First-principles data

Calculations on W2GaSi2 (P4/nmm) (no spin) with r2SCAN yield a ΔH_f of -0.14 eV per atom.
Calculations on Hf4Os3Au (Im-3m) with r2SCAN yield a ΔH_f of -0.62 eV per atom.
With r2SCAN+rVV10, we obtain for YHfSnN3 (P4/nmm) a cell volume per atom of 14.5 A^3/atom.
Calculations on Bi2NbO5 (Immm) with r2SCAN+rVV10 yield a mass per unit volume of 8.79 g/cc, an energy relative to the most stable decomposition products of 215 meV atom⁻¹, an E_coh of 5.10 eV per atom and a N(E_F) of 0.11 per eV per atom.
With r2SCAN, we obtain for Li4O3 (R-3m) a calculated bandgap energy of 0.98 eV.
Calculations on Cr2Ge (P4/nmm) with r2SCAN yield a cell volume per atom of 15.1 A^3/atom.
Calculations on LuScCr4Si4 (P4/mmm) with r2SCAN yield a highest magnetic moment on any atom of 2.69 Bohr magnetons, a saturation magnetisation μ_0M_s of 0.00 T, a magnitude of the spin polarisation P at the Fermi energy of 0.00 % and an energy of the lowest non-ferromagnetic order relative to the ferromagnetic state of -360 meV per magnetic atom.
Calculations on CaBi(AsO4)Cl2 (P-1) with HSE06 yield a calculated minimum vertical gap between the valence and conduction bands of 4.85 eV.
With PBEsol, we obtain for BaTcO3 (Pm-3m) a G-modulus of 96 GPa and a tensile modulus of 247 GPa.
Calculations on Sr2YCoO5 (P2_1) with r2SCAN+U yield a cell volume per atom of 14.1 A^3/atom.
Calculations on Mg3Rh2H12 (P-3) with r2SCAN yield an average H2 desorption energy for complete release of 0.55 eV per molecule and a total releasable H2 content by weight of 4.16 %.
With r2SCAN, we obtain for the PaNiSn (210) surface (F-43m) a work function of 3.55 eV.
Calculations on Bi2NiSiS6 (P2_1/c) with r2SCAN+rVV10 yield a cell volume per atom of 23.6 A^3/atom.
Calculations on LuReN3 (Pnma) (compare: mixture) with LDA yield a V_0 (LDA) of 10.79 A^3/atom and a LDA-calculated formation enthalpy ΔH_f at 0 K of -1.044 eV per atom.
Calculations on CaIr2O5 (Pm) with r2SCAN yield a net magnetic moment μ of 0.00 μ_B/atom.
Calculations on SrCu2RhN3 (Cmc2_1) with r2SCAN yield a cell volume per atom of 14.6 A^3/atom.
With r2SCAN+rVV10, we obtain for ScCoNi3As4 (R3m) a cell volume per atom of 15.0 A^3/atom.
Calculations on NiSnSb2S6 (P2_1/c) with r2SCAN+rVV10 yield a calculated bandgap energy of 1.19 eV.
With r2SCAN, we obtain for the (10-10) surface of Ti2AlN (P63/mmc) a work function of 3.95 eV.
Calculations on Sr3WP4 (C2/m) with r2SCAN yield a net magnetic moment μ of 0.00 μ_B/atom.
Calculations on LiHoGe (P-62m) with HSE06 (remark: 4f levels left out) yield a calculated bandgap energy of 0.00 eV.
With r2SCAN, we obtain for FeAlGe2 (R-3m) (remark: the magnetic order is undecided) a highest magnetic moment on any atom of 2.50 Bohr magnetons, a saturation magnetisation μ_0M_s of 0.36 T, a magnitude of the spin polarisation P at the Fermi energy of 38 % and an energy of the lowest non-ferromagnetic order relative to the ferromagnetic state of 0.0 meV per magnetic atom.
Calculations on Mn2SiO6 (P4_2/mnm) with HSE06 yield a net magnetic moment μ of 0.00 μ_B/atom.
With r2SCAN, we obtain for Y3B (P-31m) a ΔH_f of -0.20 eV per atom.